First-principles data

According to HISS, Sr4(CN2)N2 (Pnma) has a calculated electronic band gap at the HISS level of 2.54 eV and a calculated HISS minimum direct gap minus fundamental gap of 0.15 eV.
At the r²SCAN level, the ZnAl4As4Se(11-20) surface (R3m, no. 160) shows an ionisation energy of 5.61 eV.